Fe7GaN2 (space group P4/mmm) was studied in GGA-PBEsol, where its net magnetic moment μ equals 1.04 μB per atom.

Ba3V2O7 (space group I4/mmm) (spins ferromagnetic) was studied in r²SCAN, where its net magnetic moment μ equals 0.17 μB per atom.

Within LDA, HfPtVS₆ (space group P-31m) is found to have a net magnetic moment μ of 0.11 μB per atom.

Within GGA-PBEsol, Sc₂CrNi₉ (space group P4/mmm) (+0.5% uniaxial strain along [001]) is found to have a net magnetic moment μ of 0.07 μB per atom.